Calculated properties

[HSE] trigonal Pb₇GaSn (No. 149) (remark: doubtful: it includes the strain energy of another functional's geometry): alloy formation enthalpy from the P-31m parent compounds Pb₇Sn₂ and Pb₇Ga₂ = -1.835 meV atom⁻¹